{"compound": "C3H7ClOSn", "space_group": "P21/c", "method": "r²SCAN+rVV10 shifted to the HSE06 gap", "n (E ∥ b, λ = 589 nm)": 1.81, "n (E ∥ a, λ = 589 nm)": 1.84, "n(589 nm, E ⊥ ab)": 1.87}
{"compound": "Bi2MgNi2Ti", "space_group": "I-42d", "method": "r²SCAN shifted to the HSE06 gap", "no(589 nm)": 4.28, "RI at 589 nm (along c)": 4.49}
{"compound": "AcFTe", "space_group": "P-6m2", "method": "r²SCAN+rVV10 shifted to the HSE06 gap", "no(589 nm)": 2.58, "RI at 589 nm (along c)": 2.78}
{"compound": "Al2GeH2O6", "space_group": "C2/c", "method": "r²SCAN shifted to the HSE06 gap", "589 nm refractive index for polarization 8° off the c-axis": 1.68, "n (E ∥ b, λ = 589 nm)": 1.69, "refractive index n for 589 nm light polarised nearly normal to the b–c plane": 1.71}
{"compound": "KBa2TcO6", "space_group": "P21/c", "method": "r²SCAN shifted to the HSE06 gap", "589 nm refractive index for polarization 3° off the c-axis": 2.43, "n (E ∥ b, λ = 589 nm)": 2.46, "refractive index n for 589 nm light polarised nearly normal to the b–c plane": 2.46}
{"compound": "ordered CsNa0.5Li1.5Sb", "space_group": "Pm", "method": "r²SCAN+rVV10 shifted to the HSE06 gap", "n (E ∥ b, λ = 589 nm)": 2.93, "refractive index (589 nm, nearly ⊥ ab plane)": 3.09, "n(589 nm) at 3° from the a axis": 3.38}
{"compound": "Ca2CrFeO5", "space_group": "Pnma", "method": "r²SCAN+U shifted to the HSE06 gap", "n (E ∥ a, λ = 589 nm)": 2.03, "n (E ∥ b, λ = 589 nm)": 2.13, "RI at 589 nm (along c)": 2.03}
{"compound": "VOF2 (vanadium(IV) oxyfluoride)", "space_group": "P21/c", "method": "r²SCAN+U shifted to the HSE06 gap", "refractive index along a* (λ = 589 nm)": 1.64, "n (E ∥ b, λ = 589 nm)": 1.65, "RI at 589 nm (along c)": 2.15}
{"compound": "Cs2GeLi2O4", "space_group": "P-1", "method": "r²SCAN shifted to the HSE06 gap", "RI at 589 nm (vibration direction 31° from b)": 1.73, "n(589 nm) at 46° from the a axis": 1.74, "589 nm refractive index for polarization 39° off the c-axis": 1.75}
{"compound": "Zr2FeNiSb2", "space_group": "R3m", "method": "r²SCAN shifted to the HSE06 gap", "no(589 nm)": 6.21, "RI at 589 nm (along c)": 6.08}
{"compound": "GdLiSe2", "space_group": "R-3m", "method": "r²SCAN shifted to the HSE06 gap", "no(589 nm)": 2.76, "RI at 589 nm (along c)": 2.61}
{"compound": "C6H12CuN4OS2", "space_group": "Cc", "method": "r²SCAN+rVV10 shifted to the HSE06 gap", "n(589 nm) at 17° from the a axis": 1.67, "n (E ∥ b, λ = 589 nm)": 1.68, "589 nm refractive index for polarization 11° off the c-axis": 1.85}
{"compound": "FeIn2O4", "space_group": "I41/amd", "method": "r²SCAN+U shifted to the HSE06 gap", "no(589 nm)": 2.07, "RI at 589 nm (along c)": 2.06}
{"compound": "C6H4AgN5", "space_group": "P-1", "method": "r²SCAN+rVV10 shifted to the HSE06 gap", "RI at 589 nm (vibration direction 30° from b)": 1.61, "n(589 nm) at 33° from the a axis": 2.02, "589 nm refractive index for polarization 49° off the c-axis": 2.17}
{"compound": "FKMo2O6", "space_group": "C2/c", "method": "r²SCAN shifted to the HSE06 gap", "n(589 nm) at 13° from the a axis": 2.00, "589 nm refractive index for polarization 40° off the c-axis": 2.19, "n (E ∥ b, λ = 589 nm)": 2.30}
{"compound": "MnAsO4 (manganese(III) arsenate)", "space_group": "Cc", "method": "r²SCAN+U shifted to the HSE06 gap", "refractive index (589 nm, nearly ⊥ ab plane)": 2.05, "n (E ∥ b, λ = 589 nm)": 2.08, "n(589 nm) at 6° from the a axis": 2.42}